First-principles data

At the PBEsol on r2SCAN+rVV10 geometries level, Gd in place of Hf paired with a vacancy of O at the 180° domain wall on (010) in polar orthorhombic (Pca21) HfO2 (with the tetragonal pattern reversed and the polar layers in register, which is locally Pbca, charge +1, defect at (0, 0, 0) and (0.25, -0.25, -0.25) of the non-polar parent's cell, 3-fold O site, one defect per 53 Å² of wall) (remark: not checked against measurements; the defect partly reverses its neighbours; the defect changes its form as the wall passes; the defect's form is only metastable; uncorrected for its images' field, which can attract the wall) shows a magnitude of the defect energy difference between the two domains of 0.198 eV.
At the harmonic transition-state theory on rev-vdW-DF2 level, conversion of surface-bound cyclo[C(CH2CH2)CH(O)CHCHCHCH] to cyclo[C(CHCH2)CH(O)CHCHCHCH] by O adatoms, with OH* as co-product, on Ru(10-15) (remark: this method missed its lab check on barriers; a lower path, on which other bonds change too, may exist) shows a log₁₀(k1/s⁻¹), forward step, per site with θ = 1 for each adsorbed reactant, T = 200 °C of -3.3, a log₁₀(k1/s⁻¹), forward step, per site with θ = 1 for each adsorbed reactant, T = 300 °C of -0.4, a log₁₀(k1/s⁻¹), forward step, per site with θ = 1 for each adsorbed reactant, T = 400 °C of 1.6 and a log10 kb (s⁻¹ per site, unit coverages) at 300 °C of -3.1.
At the rev-vdW-DF2//r2SCAN+rVV10 level, the reaction O-H* + Ru(EtCp)2 → O-Ru(EtCp)* + EtCpH (Ru(EtCp)2 = bis(ethylcyclopentadienyl)ruthenium) at a full inhibitor layer of (diethylamino)trimethylsilane (bound by SiMe3(NEt2) + H* → SiC3H9* + C4H11N; 0.7 per nm²) on methylated amorphous SiO2 (a model of SiOCH), with 2.8 Si-CH3 and 1.4 OH per nm² (1.45 nm² cell) (remark: not checked against measurements; one patch of a glass that a learned potential made; the slab may have a lower form) shows an apparent activation energy relative to the separated reactants of 1.83 eV, an activation barrier from the adsorbed state of 2.55 eV, an inhibitor-induced shift in transition-state energy (inhibited minus uninhibited surface, each at its best site) of 0.63 eV, a ΔE, separated reactants → adsorbed products of 1.00 eV and an energy of the separated products relative to the separated reactants of 2.39 eV.
At the CCSD(T)//ωB97X-D3(BJ) level, the dissociative (e,2e) reaction of gas-phase TeOF3 leading to neutral TeF3 and the O⁺ ion (remark: not checked against measurements) shows a reaction threshold energy from thermochemistry at 0 K of 16.49 eV.
At the a collision-limit estimate on ωB97M-V//PBE0-D3(BJ) with Lindemann falloff level, the gas-phase reaction AlH2Br → AlH2 + Br (remark: not checked against measurements) shows a log10 of the upper-bound first-order rate constant (s⁻¹) at 300 °C under 100 Pa of N2 of -26.7.
At the LAK on r2SCAN geometries level, an O atom (bonded to 3 In and 1 Zn at 2.03 to 2.27 Å) in amorphous In-Ga-Zn-O (In:Ga:Zn = 5:1:3) (defect-free, quenched sample 2) (remark: such values missed their lab check; a learned potential made the glass) shows a ¹⁷O C_Q of 3.57 MHz.
At the scalar-relativistic PBE0 level, an isolated P⁰–Rh⁰ atom pair (lowest electronic state found, relative to the separate atoms) (remark: not checked against measurements) shows an E_int at R = 0.5 Å of 1245.7 eV, an E_int at R = 0.6 Å of 712.1 eV, an E_int at R = 0.7 Å of 432.3 eV, an E_int at R = 0.8 Å of 268.6 eV, an E_int at R = 0.9 Å of 163.5 eV and an E_int at R = 1 Å of 97.89 eV.
At the r2SCAN + one-dimensional multiphonon theory with HSE06 coupling level, cobalt at an interstitial site in Si-I (net spin 2 μB at charge +1 and 1 μB at charge 0) (remark: the spin is unsure; from an extrapolated curve; other routes probably dominate; such values missed their lab check badly, and real capture can be far faster) shows an electron capture cross-section σn at room temperature via direct multiphonon emission, defect charge q = +1 before capture of 1.5e-16 cm².
At the RPBE on rescaled r2SCAN geometries level, a free-standing 0.47 nm thick (100) film of Mo (Im-3m) (3 atomic layers) shows a DOS at EF of 1.24 states/(eV atom).
According to PBEsol on r2SCAN+rVV10 geometries, Si in place of Al at the 180° domain wall on (10-10) in wurtzite AlN (the zigzag inversion boundary IDB*, at +4% biaxial strain across the polar axis, charge +1, one defect per 94 Å² of wall, wall moving held flat) (remark: not checked against measurements) has a clean-wall barrier for an equal wall area of 1.765 eV.
At the rev-vdW-DF2 level, an adlayer of MoCp on Si-terminated hexagonal MoSi2(10-11) (1.07 nm² cell) (remark: not checked against measurements; the surface itself rearranges; at best metastable in rev-vdW-DF2) shows a mean formation energy per adsorbate at 3.7 per nm², against Mo(s), CH4(g) and H2(g) of 4.63 eV.
According to RPBE on rescaled r2SCAN geometries, a free-standing 0.72 nm thick (100) film of cubic AlNi (Pm-3m) (5 atomic layers, both faces Al-terminated, with 6.1 O atoms/nm² adsorbed in an ordered layer on the top face, 300 K, current along [010]) (remark: not checked against measurements; for the clean film: a slightly lower magnetic state may exist) has a ballistic conductance normalized to the clean-film value in the same crystallographic direction of 0.643.
At the r2SCAN ΔSCF on r2SCAN+rVV10 geometries level, a surface Co atom (bonded to H and 9 Co; level with the adsorbate-free surface's top heavy atom; one of 4 alike) beside reacted SiH2Cl2 (split into Cl2Si (on Co) and 2 × H (on Co)) on clean Co(0001) (coverage 1.19 per nm²) (remark: its lab check passed, but had no case like this; other products may be lower; about the mean of a spin-split line) shows a Co 2p3/2 relative binding energy (substrate line set to zero) of -0.03 eV, a ΔBE_initial(Co 2p3/2) vs. substrate peak of -0.05 eV and a final-state contribution to the Co 2p3/2 core-level shift relative to the substrate peak of 0.02 eV.
At the HSE06 (relaxed in HSE06) level, one N atom replacing one O atom in a-InGaZnO4 (at an O site originally bonded to Ga at 1.89 Å, Ga at 1.89 Å, In at 2.20 Å) (remark: a learned potential made the glass; not checked against measurements, and a related check on crystals missed; one site in one model) shows an incorporation energy of ½N2 into the O vacancy (initial charge 0, final charge -1, Fermi energy at the CBM, negative if exothermic) of -0.04 eV and an incorporation energy of ½N2 into the O vacancy (initial charge +2, final charge -1, Fermi energy at the CBM, negative if exothermic) of 0.66 eV.
According to r2SCAN+rVV10, one Y atom on defect-free freestanding single-layer 1T-HfSe2 (remark: this method missed its lab check; may not be converged) has a binding energy at the most stable site, relative to the free atom (positive = bound) of 4.18 eV, an energy of the transition state for crossing the sheet, with the free atom as zero of -1.31 eV, an energy change on moving one Y atom from the bulk to its most stable site of 0.15 eV and a transition-state energy of through-layer migration, bulk yttrium as reference of 3.02 eV.
At the HSE06 level, silver incorporated on the silicon sublattice in 4H-SiC (P6_3mc) (in its lowest form at each charge) (remark: not checked against measurements) shows an algebraically smallest eigenvalue of Pij, the elastic dipole tensor, in the +1 charge state with EF at the valence-band edge (positive if the crystal expands) of 7.9 eV, a middle eigenvalue of the elastic dipole tensor, charge state +1, EF at the valence band maximum (positive for lattice expansion) of 12.1 eV and a maximum principal elastic dipole, charge +1, EF − E_VBM = 0 (positive for expansion) of 15.3 eV.
According to r2SCAN+rVV10, an F atom (in C4F5; bonded to C; one of 5 alike) of reacted hexafluorobutadiene (split into C4F5 (on Co and Si) and F (on Si)) on CoSi2(111) without adsorbates, its outer trilayer consisting of one Co plane between two Si planes (coverage 0.91 per nm²) (remark: other products may be lower) has a F–C bond length of 1.37 Å and a vertical position with respect to the top non-H surface atom prior to adsorption of 2.1 Å.
According to ωB97M-V/SMD//B3LYP-D4 with 12 explicit outer waters, [Pb(C5H7O2)(H2O)3]+ in aqueous media (roughly square pyramidal, singlet, ligand bound by 2 carbonyl O; ligand, in any protonation state: acetylacetonate) has a total intrinsic atomic orbital (IAO) charge on the outer waters of 0.11 e.
According to DD-r2SCAN, titanium incorporated on the hafnium sublattice in tetragonal HfSiO4 (I4_1/amd) (in its lowest form at each charge) (remark: the supercell may bias an open shell's anisotropy; not checked against measurements) has an algebraically smallest eigenvalue of Pij, the elastic dipole tensor, in the -1 charge state with EF at the valence-band edge (positive if the crystal expands) of -1.1 eV, a middle eigenvalue of the elastic dipole tensor, charge state -1, EF at the valence band maximum (positive for lattice expansion) of -1.1 eV and a maximum principal elastic dipole, charge -1, EF − E_VBM = 0 (positive for expansion) of -0.9 eV.
According to RPBE//rev-vdW-DF2, the breakup of surface-bound SiCl2I into surface-bound SiCl2 and I fragments on (021)-oriented, Si-terminated C49 TiSi2 (crystal axes chosen so that a < c < b) (remark: the surface itself rearranges; a bond is so stretched that an adsorbate may be little more than its pieces) has a forward barrier Ea,fwd, referenced to the adsorbed reactant of 0.13 eV.
At the rev-vdW-DF2 level, monolayer H-MoTe2 on a polar monolayer of α-In2Se3-type Ga2S3 (1×1 on 1×1 cells, the polar layer strained to fit, the polar layer's dipole away from H-MoTe2, which lies on its sixfold side) (remark: not checked against measurements) shows an interlayer binding energy per unit area of 21.37 meV Å⁻², a vertical distance between the nearest atomic planes of adjacent layers of 3.200 Å and a vacuum-to-vacuum electrostatic potential step (top minus bottom) of -1.216 V.
At the r2SCAN+rVV10 level, the band of the symmetric N-H stretch of weakly hydrogen-bonded NH2 bonded to Si (2 modes per cell) at the reacting site after the step Mo(CO)6 → Mo(CO)5* + CO on β-Si3N4(0001) covered with NH2 (6.0 nm⁻²) and NH (6.0 nm⁻²) (1.5 nm² cell) (remark: such values missed their lab check in r2SCAN+rVV10; the product may have lower forms; rough for a hydrogen-bonded group) shows a Morse-estimated fundamental ν01 of 3368 1/cm.
At the r²SCAN level, an O atom (bonded to 1 In, 1 Ga and 1 Zn; 3.29 Å from the defect) at an O vacancy holding one H (charge -1; as H on metal; the missing O was bonded to 2 In, 1 Ga and 1 Zn; nearest metals Zn at 1.8 Å, In at 1.8 Å, Zn at 2.5 Å, In at 2.7 Å and In at 3.5 Å) in amorphous In-Ga-Zn-O (In:Ga:Zn = 4:1:1) (remark: such values missed their lab check; a learned potential made the glass; it may ionize in a larger cell; metals trap two of the electrons, and in HSE06 such forms are almost never as stable as charge +1) shows a ¹⁷O C_Q of 5.86 MHz and an EFG asymmetry parameter η of 0.51.
According to ωB97M-V//ωB97X-D3(BJ), the gas-phase dissociation Ir(MeCp)2 → Ir(MeCp) + MeCp (remark: not checked against measurements) has a bond cleavage energy at 0 K of 4.64 eV.